MgZnS2 in Pna21, Se substituting for S (site 2 of 2), 1 in 16 / revPBE0 / calculated maximum gap around the Fermi energy 4.616 eV / calculated E<sub>LUMO</sub> − E<sub>HOMO</sub> 4.616 eV
tantalum (Ta) in #194, (0001)-oriented surface, 13.7 Å thick film / MS0 / density of states within about 0.2 eV of the Fermi energy 1.040 states/eV per atom